Computed values

With DFT-HSE06, we obtain for the (100) surface of CdZnO2 in Pna21 (11.8 Å film) a theoretical E_gap of 1.76 eV.
Calculations on a neutral Ti vacancy (6-fold site) in Ti3Nb2Al2C3 in R-3m (40-atom cell, from the pure elements) with DFT-HSE06 (remark: doubtful: it includes the strain energy of another functional's geometry) yield an energy of formation of 7.06 eV.
With DFT-HSE06, we obtain for an Al dopant on a Ga site (AlGa) (site 3 of 3) in Ca₂Zn₃Ga₄Si in C222 (1/12 substitution) a ΔE_sub of 0.26 eV.
Calculations on Sn₆Ge₁₄As in Cm (short dopant–dopant distance) with DFT-HSE06 yield a density of states within about 0.4 eV of the Fermi energy of 0.077 states/eV per atom.
Calculations on the (101̄0) surface of Zr₃PtNi₂Zn₃ in P6̄2m (thickness t = 18.0 Å) with DFT (LDA) yield a theoretical E_gap of 0.00 eV.
With vdW-DF3-opt2, we obtain for the (010) surface of Ca₂AlNbO₆ in P2₁/c (thickness t = 10.8 Å) a conduction band minimum below the vacuum level of 3.18 eV.
With DFT-HSE06, we obtain for neutral Si on the Al site (SiAl) (3-fold site) in Hf₂Al₂Si₂C₅ in R3m (44 atoms per supercell, pure elements as reference) (remark: doubtful: it includes the strain energy of another functional's geometry) an energy of formation of 1.72 eV.
Calculations on a Cr dopant on a vanadium site (Cr_V) (site 1 of 4) in ZrTi₃V₈ in P3m1 (1/24 substitution) with DFT-HSE06 (remark: doubtful: it relaxed to a cell whose proportions differ from the given one's by over 8%) yield a ΔE_sub of 0.55 eV.
Calculations on the (010) surface of In₂HfSiO₇ in Cm (thickness t = 4.4 Å) with mBEEF yield an ionization potential of 6.61 eV.
With rVV10, we obtain for Li substituting for In (site 1 of 2) in γ-InSe in R3m (12.5% Li) an a-axis length of 4.175 Å, a c-axis lattice parameter of 24.97 Å, an average distance from the dopant site to its 4 nearest neighbors of 2.914 Å and a ΔV/V (per-atom volumes) of 2.500 %.
Calculations on a Cr dopant on a Ta site (CrTa) (6-fold site) in tantalum nitride in P6̄2m (16.7% Cr-doped) with PBEsol+SOC yield a density of states within about 0.4 eV of the Fermi energy of 0.348 states/eV per atom, a total magnetization of the cell of 1.249 μ_B, a maximum site-projected spin moment of 1.419 μ_B and a largest orbital moment magnitude on any atom of 0.033 μ_B.
Calculations on Sn₄Hg₂SeS₂Te₃ in Pm with PET-MAD-S 1.6 (machine-learned potential) yield an atomic volume of 30.7 Å³/atom.
With MEAM (force field), we obtain for Mn4Co3Ni in P4/mmm an atomic volume of 11.4 Å³/atom.
Calculations on Cd substituting for Al in Nb2Mo2AlC3 in P63/mmc (16.7% Cd) with DFT-PBEsol yield a density of states within about 0.4 eV of the Fermi energy of 0.438 states/eV per atom.
With r²SCAN+SOC, we obtain for a neutral Sr vacancy (VSr) in Sr₂In₃ in Fdd2 (supercell of 30 atoms) a density of states within about 0.4 eV of the Fermi energy of 0.563 states/eV per atom.
With DFT-HSE06, we obtain for Pt substituting for Ga (3-fold site) in FeGa3 in P42/mnm (4.17% Pt) (remark: doubtful: the moment doesn't fit the electron count, so bands are partly filled on this k-mesh) a theoretical HOMO-LUMO energy gap ΔEHL of 0.000 eV, a total magnetization of the cell of 3.97 μ_B and a maximum site-projected spin moment of 1.911 μ_B.
With DFT-PBEsol, we obtain for a (0001) film of LaBr3 (about 11 Å thick, with Cl for the outermost Br) a theoretical E_gap of 2.97 eV.
Calculations on the (100) surface of AgIn₂SbTe₂ in Cmc2₁ (thickness t = 13.7 Å) with DFT-HSE06 yield a mean nearest-neighbour (NN) spacing of 2.774 Å, a height difference between the highest and lowest nuclei in the film of 12.02 Å and a shortest interatomic distance of 2.740 Å.
With DFT (LDA), we obtain for a N dopant on a Te site (N_Te) in V₂Te in P4/nmm (1/8 substitution) a density of states within about 0.4 eV of the Fermi energy of 0.811 states/eV per atom.
With rVV10, we obtain for W2Sn2TeS7 in P1 a theoretical density of 5.689 g/cm^3, a mean nearest-neighbour (NN) spacing of 2.500 Å, an a-axis length of 6.414 Å, a length of lattice vector b of 6.799 Å, a c-axis lattice parameter of 7.507 Å and a mean nearest-neighbor distance dNN(Te) of 2.841 Å.
Calculations on the (010) surface of Mg₂Rh₃Si in Cmmm (thickness t = 6.3 Å) with DFT-r2SCAN yield a mean nearest-neighbour (NN) spacing of 2.541 Å, a height difference between the highest and lowest nuclei in the film of 4.657 Å and a shortest interatomic distance of 2.457 Å.
Calculations on famatinite InGa₃As₄ with DFT-r2SCAN yield a theoretical max. energy gap near EF of 0.637 eV and a theoretical HOMO-LUMO energy gap ΔEHL of 0.637 eV. Measurements on In0.25Ga0.75As (alloy, F-43m) find a band gap of 1.18 eV (film, strained on GaAs, optical measurement).
Calculations on a neutral Pd vacancy (VPd) (site 1 of 2) in Pd₂Ni₁₂Ge₇ in P6̄ (42 atoms per supercell, pure elements as reference) with optB88-vdW (remark: doubtful: it includes the strain energy of another functional's geometry) yield an energy of formation of 0.69 eV.
Calculations on a Cl dopant on an O site (ClO) (site 3 of 3) in Ba₄AgAuO₆ in Cmcm (1/12 substitution) with DFT-r2SCAN yield a ΔE_sub of 1.61 eV.
Calculations on the (100) surface of CaFeSn3 in I4mm (7.1 Å film) with DFT-PBEsol (remark: doubtful: the cells may differ in a second way, such as a distortion that only some of them made, so their differences needn't come from the stated change) yield a maximum site-projected spin moment of 2.215 μ_B.
Calculations on Ti₂Pt₃Zn in C2/m with HSE12 yield a magnetic moment per atom of 0.11 μB per atom.
Calculations on CsRbAuCl in R3m with PET-OMAD-S (machine-learned potential) yield an atomic volume of 40.2 Å³/atom.
Calculations on the (100) surface of Sc₃NiZn₂ in Cmmm (thickness t = 11.6 Å) with HISS yield a density of states within about 0.2 eV of the Fermi energy of 0.537 states/eV per atom.
Calculations on a Mn dopant on a Cr site (MnCr) (site 2 of 2) in CrTiTaC₃ in Cm (1/4 substitution) with DFT-PBEsol yield an a-axis length of 15.36 Å, a length of lattice vector b of 3.053 Å, a c-axis lattice parameter of 5.289 Å and a ΔV/V (per-atom volumes) of -0.414 %.
Calculations on the (112̄0) surface of potassium azide in R3̄m (thickness t = 6.2 Å) with optB88-vdW yield a conduction band minimum below the vacuum level of 0.81 eV.
With rVV10, we obtain for HfSnPtS₆ in P312 (remark: without LO-TO splitting) a top zone-centre optical mode of 322 cm^-1.
With GAM, we obtain for the (112̄0) surface of TlMnAsI₆ in P312 (thickness t = 7.3 Å) an ionization potential of 5.79 eV.